Compound  Space group  Functional  Result
ZnF₂  Pbcn  DFT (r2SCAN)  average electron effective mass 0.45 mₑ
Mo2CrB2  P4/mbm  DFT (r2SCAN)  magnetic moment 0.00 μB/atom
ordered Rb₂Ge₀.₅Si₀.₅Te₃  P1  r2SCAN+rVV10  number of 5s electrons per tellurium atom in filled states 1.8; band center ε_5s − E_VBM of occupied Te states -10.02 eV; number of 5p electrons per tellurium atom in filled states 4.7; band center ε_5p − E_VBM of occupied Te states -1.35 eV
C₁₀H₈ClMnN₃O₂  P1̄  r2SCAN+rVV10  Neel temperature 2.6 K; T_MFA 16 K; TCW -16 K